| Formula | Space group | System | Theory | Remark | Result |
|---|---|---|---|---|---|
| LaPtAuSi2 (lanthanum platinum gold silicide) | - | (100) film, about 11 Å thick (on the ordered crystal's own axes), with Zn for the outermost Au | HSE06 | - | computed Eg 0.0 eV |
| InSb2S4F | - | As_Sb defect (5-fold site) in a sheet, 1 in 8 | r²SCAN+D3(BJ)-ATM | - | ΔE_sub 0.3 eV |
| intermetallic AuAgIn(100) | P4/nmm | 8.9 Å film | BEEF-vdW | - | work function φ 4.5 eV |
| Li4Sr3Ge2N6 | C2/m | - | LDA | - | computed largest Eg near the Fermi energy 2.123 eV; computed HOMO-LUMO energy gap ΔEHL 2.123 eV |
| Na3Sr2CaSb2Bi(010) | Amm2 | 13.9 Å film | PET-OMat-S (machine-learned potential) | - | surface energy γ 0.5 J/m^2 |
| breyite (CaSiO3) | - | Ta_Ca defect (site 2 of 3), 1 in 6 | PBEsol | doubtful: two programs disagree under PBEsol | largest single-site spin moment (m_max) 1.681 μB |
| RbH3O2 | Cmc21 | Cs substituting for Rb, 1 in 6 | HSE06 | - | computed largest Eg near the Fermi energy 5.895 eV; computed HOMO-LUMO energy gap ΔEHL 5.895 eV |
| intermetallic YNi2Zn4(001) | P42/mnm | 8.0 Å film | LDA | - | N(E) within ~0.2 eV of EF 0.527 states/eV per atom |